## Ca3Al3Si2TaO14 (space group P321), Cd substituting for Al, 1 in 9
r²SCAN results
remark: doubtful: the cell isn't fully relaxed
theoretical maximum gap around the Fermi energy: 4.625 eV
theoretical occupied-unoccupied gap: 0.328 eV

## Mg3Nb6O11 (space group P-3m1), Ag substituting for Nb, 1 in 12
HSE06 results
theoretical maximum gap around the Fermi energy: 0.728 eV
theoretical occupied-unoccupied gap: 0.728 eV